Simulation summary

## SrNiAgGe (P4/nmm), (100) surface, 5.9 Å film
LDA results
D(E) averaged from about 0.2 eV below to about 0.2 eV above E_F: 0.352 states/eV per atom

## GaPt2La (No. 194), (11-20) surface plane, 10.9 Å film
HISS results
D(E) averaged from about 0.2 eV below to about 0.2 eV above E_F: 0.394 states/eV per atom